Simulation summary

DFT-r2SCAN predicts that MoW14V in Cmmm has an average atomic basin volume of vanadium from Bader analysis of 10.2 Å^3, an average atomic basin volume of tungsten from Bader analysis of 16.2 Å^3 and an average atomic basin volume of molybdenum from Bader analysis of 14.9 Å^3. DFT-r2SCAN predicts that Tc6Rb4S13 in C2/c has an average atomic basin volume of rubidium from Bader analysis of 28.6 Å^3, an average atomic basin volume of technetium from Bader analysis of 12.7 Å^3 and an average atomic basin volume of sulfur from Bader analysis of 28.0 Å^3. DFT-r2SCAN predicts that Mn3SrGe2 in P63/mmc has an average atomic basin volume of strontium from Bader analysis of 20.3 Å^3, an average atomic basin volume of manganese from Bader analysis of 15.0 Å^3 and an average atomic basin volume of germanium from Bader analysis of 27.4 Å^3. DFT-r2SCAN gives Pt4La3As4 in Immm an average atomic basin volume of lanthanum from Bader analysis of 21.3 Å^3, an average atomic basin volume of platinum from Bader analysis of 22.8 Å^3 and an average atomic basin volume of arsenic from Bader analysis of 20.1 Å^3. DFT-r2SCAN predicts that Fe5TaTi6 in Immm has an average atomic basin volume of titanium from Bader analysis of 10.5 Å^3, an average atomic basin volume of tantalum from Bader analysis of 20.6 Å^3 and an average atomic basin volume of iron from Bader analysis of 17.4 Å^3. DFT-r2SCAN gives tetragonal Ba2YCu3O6 in P4/mmm an average atomic basin volume of barium from Bader analysis of 23.6 Å^3, an average atomic basin volume of yttrium from Bader analysis of 11.8 Å^3, an average atomic basin volume of copper from Bader analysis of 13.8 Å^3 and an average atomic basin volume of oxygen from Bader analysis of 12.6 Å^3. DFT-r2SCAN predicts that ZrMgY2N in P4/mmm has an average atomic basin volume of yttrium from Bader analysis of 19.3 Å^3, an average atomic basin volume of magnesium from Bader analysis of 19.1 Å^3, an average atomic basin volume of zirconium from Bader analysis of 34.3 Å^3 and an average atomic basin volume of nitrogen from Bader analysis of 15.3 Å^3. DFT-r2SCAN gives niobium(II) sulfide in Cm an average atomic basin volume of niobium from Bader analysis of 15.3 Å^3 and an average atomic basin volume of sulfur from Bader analysis of 18.2 Å^3. r2SCAN+U predicts that strontium nickelate in P63mc has an average atomic basin volume of strontium from Bader analysis of 16.4 Å^3, an average atomic basin volume of nickel from Bader analysis of 6.5 Å^3 and an average atomic basin volume of oxygen from Bader analysis of 12.3 Å^3. DFT-r2SCAN gives Pd3MgP2 in C2/m an average atomic basin volume of magnesium from Bader analysis of 6.4 Å^3, an average atomic basin volume of palladium from Bader analysis of 17.7 Å^3 and an average atomic basin volume of phosphorus from Bader analysis of 17.4 Å^3. DFT-r2SCAN predicts that Ba3Ag3In2 in Cmcm has an average atomic basin volume of barium from Bader analysis of 31.8 Å^3, an average atomic basin volume of silver from Bader analysis of 32.8 Å^3 and an average atomic basin volume of indium from Bader analysis of 31.3 Å^3. r2SCAN+U predicts that Mn3Ti3Sb2O16 in P1 has an average atomic basin volume of manganese from Bader analysis of 7.6 Å^3, an average atomic basin volume of titanium from Bader analysis of 6.9 Å^3, an average atomic basin volume of antimony from Bader analysis of 9.1 Å^3 and an average atomic basin volume of oxygen from Bader analysis of 13.7 Å^3. DFT-r2SCAN predicts that magnesium dititanate in Cmcm has an average atomic basin volume of magnesium from Bader analysis of 5.0 Å^3, an average atomic basin volume of titanium from Bader analysis of 7.9 Å^3 and an average atomic basin volume of oxygen from Bader analysis of 16.7 Å^3. DFT-r2SCAN predicts that ReRb2H9 in P-62m has an average atomic basin volume of rubidium from Bader analysis of 29.2 Å^3, an average atomic basin volume of rhenium from Bader analysis of 13.4 Å^3 and an average atomic basin volume of hydrogen from Bader analysis of 9.9 Å^3. r2SCAN+U predicts that NiCuF4 in Cmmm has an average atomic basin volume of copper from Bader analysis of 8.7 Å^3, an average atomic basin volume of nickel from Bader analysis of 8.9 Å^3 and an average atomic basin volume of fluorine from Bader analysis of 12.3 Å^3. DFT-r2SCAN gives Ta2PaK3O9 in P-3m1 an average atomic basin volume of potassium from Bader analysis of 16.6 Å^3, an average atomic basin volume of protactinium from Bader analysis of 15.3 Å^3, an average atomic basin volume of tantalum from Bader analysis of 9.1 Å^3 and an average atomic basin volume of oxygen from Bader analysis of 13.9 Å^3.